When the etch step (*O)3SiF + CH2F2(g) → (*O)2SiF2 + *OCH2F (CH2F2 breaking the Si-O back bond) on OH-covered SiO₂ (101) surface (α-cristobalite model) with 4.9 (Si-O)3Si-OH groups per nm² (A = 1.63 nm² per surface cell) is calculated with ωB97M-V//r2SCAN+rVV10 with a CCSD(T) cluster correction (remark: r2SCAN+rVV10 missed its lab check on barriers), the energy barrier from the adsorbed state is 2.91 eV, the E_TS relative to the separated reactants is 2.53 eV and the reverse reaction barrier is 2.32 eV.
We ran r2SCAN+rVV10 on the reaction Si-H* + BuSH → Si-SBu* + H2 (BuSH = butanethiol) on fully H-covered 4H-SiC(0001) with one adatom on each top Si site (slab cell with a surface area of 0.98 nm²) (remark: this method missed its lab check on barriers; on the hexagonally stacked one of this polytype's two terraces) and found that its reaction barrier from the adsorbed state is 2.18 eV and its apparent activation energy relative to the separated reactants is 1.81 eV.
We ran ωB97M-V//r2SCAN+rVV10 on the reaction O-H* + O-GaEt2* → (O)2GaEt* + C2H6 (later ligand exchange; following O-H* + GaEt3 → O-GaEt2* + C2H6; the grafted Ga is bonded to one O and one OH of the surface) on hydroxylated (010) surface of β-Ga₂O₃ with terminal and bridging OH densities of 5.8 and 5.8 nm⁻², respectively (lateral cell area of 1.37 nm²) (remark: r2SCAN+rVV10 missed its lab check on barriers) and found that its activation barrier is 0.84 eV and its reverse barrier from the adsorbed products is 1.44 eV.
When the etch step (*Si)2SiF2 + HF(g) + HF(g) → (*Si)SiF3 + *SiH + HF(g) (HF breaking the Si-Si back bond, with a second HF as the proton's relay; once the site has reacted with 1 HF) on Si(100)-(2×1):H with one H on each dimer atom (A = 1.18 nm² per surface cell) is calculated with RPBE//r2SCAN+rVV10 (remark: r2SCAN+rVV10 missed its lab check on barriers; other bonds change too), the energy barrier from the adsorbed state is 1.85 eV, the E_TS relative to the separated reactants is 1.68 eV and the reverse barrier from the adsorbed products is 2.42 eV.
We ran HSE06-D3(BJ)//r2SCAN+rVV10 on the reaction N-H* + Hf(OiPr)4 → N-Hf(OiPr)3* + iPrOH (Hf(OiPr)4 = tetraisopropoxohafnium) at a full inhibitor layer of acetic acid (bound by AcOH + NH2* → C2H3O2* + NH3; 4.3 per nm²), less one molecule per cell, on amorphous Si₃N₄ with surface densities of 4.3 NH₂ and 4.3 NH per nm² (slab cell with a surface area of 1.16 nm²) (remark: not checked against measurements; crowded by its periodic images; its edge-sharing tetrahedra may be unusually reactive; one patch of a glass that a learned potential made; the slab has a lower form) and found that its reaction barrier from the adsorbed state is 1.22 eV.
We ran r2SCAN+rVV10 on the etch step *HfF + HF(g) → *HfF-F + H (on 1 O) (HF splitting its H-F bond; once the site has reacted with 1 HF) on pristine monoclinic HfO₂(1̄11) (A = 1.31 nm² per surface cell) (remark: not checked against measurements; a higher saddle may lie on the way; the saddle covers only a later part of the step) and found that its E_a from the initial state of the path is 0.08 eV and its E_TS relative to the separated reactants is -1.48 eV.
We ran RPBE//r2SCAN+rVV10 on the reaction AsH3(g) → AsH2* + H* (dissociative adsorption) at two neighbouring rebonded atoms at a step's foot (bare Ge and bare Ge) on otherwise H-covered Si(001)-2×1 with rebonded SB steps (4.73 nm² cell) (remark: r2SCAN+rVV10 missed its lab check on barriers) and found that its energy barrier measured from the adsorbed state is 0.19 eV, its TS energy vs. separated reactants is -0.20 eV and its E_a,rev is 1.46 eV.
When the reaction O-H* + Ta(NMe2)5 → O-Ta(NMe2)4* + HNMe2 (first ligand exchange) on hydroxylated α-Al₂O₃(0001) surface (15.3 bridging OH nm⁻²) (lateral cell area of 1.37 nm²) is calculated with RPBE//r2SCAN+rVV10 (remark: r2SCAN+rVV10 missed its lab check on barriers), the energy barrier measured from the adsorbed state is 2.57 eV, the TS energy vs. separated reactants is 3.13 eV and the reverse barrier from the adsorbed products is 0.27 eV.
When the ligand transfer O* + SO2Cl2 → O-SO2Cl* + Cl*, which hands Cl to a top Zr atom (originally bonded to 6 O) on pristine monoclinic ZrO₂(1̄11) (A = 1.33 nm² per surface cell) is calculated with RPBE//r2SCAN+rVV10 (remark: not checked against measurements), the energy barrier from the adsorbed state is 0.56 eV, the E_TS relative to the separated reactants is 0.83 eV, the reverse reaction barrier is 2.27 eV and the highest overall barrier between any state and a later state on the energy profile is 0.83 eV.